{"compound": "vitreous MgSiO3", "system": "reaction Mg-O + NH3 → Mg-NH2 + H-O of one molecule with one Mg-O bond, a single bond of length 1.91 Å selected for low TS energy, target Mg bound to 5 O, departing O bound to 1 Si plus 2 Mg at 88° and 170° from the bond", "method": "PBE0-D3(BJ) on r2SCAN+rVV10 geometries", "remark": "a learned potential made the glass; the attacked bond doesn't fully break", "calculated zone-centre energy gap of the cell at the reaction's saddle point [eV]": 6.43, "calculated band gap Eg of the simulation cell (Γ point, product) [eV]": 6.37}